1. 4H-SiC, point defect Cd(Si), 4H polytype, charge -1, spin 1/2, on the hexagonal site of Si, about C1 symmetry, nucleus: Si with 4 C at 1.85 to 1.89 Å, 1.85 Å from the atom with the most spin: PBEsol on HSE06 geometries net spin on the atom (in its Voronoi cell) 0.014 electrons
2. diamond cubic Si [Fd-3m], Cl on Si's site, charge 0, spin 1/2, about C1 symmetry, nucleus: Si with 4 Si at 2.35 to 2.36 Å, 3.63 Å from the atom with the most spin: r2SCAN on HSE06 geometries (remark: may be spin-contaminated) net spin on the atom (in its Voronoi cell) 0.033 electrons
3. polar orthorhombic HfO2 [Pca21], Sc(Hf)-Al(Hf) associate, charge -1, spin 1/2, about C1 symmetry, nucleus: Hf with 7 O at 2.06 to 2.33 Å, 3.61 Å from the atom with the most spin: r2SCAN on HSE06 geometries (remark: this charge is never the stable one; the electron may be partly the host's own) net spin on the atom (in its Voronoi cell) -0.001 electrons
4. HfZrO4 [Pc], Mg on Hf's site next to W on Hf's site, polar orthorhombic phase, Hf and Zr in alternate (001) planes, charge +1, spin 1/2, about C1 symmetry, nucleus: W with 7 O at 1.77 to 2.27 Å, part of the defect, 3.77 Å from the atom with the most spin: DFT-HSE06 net spin on the atom (in its Voronoi cell) 0.000 electrons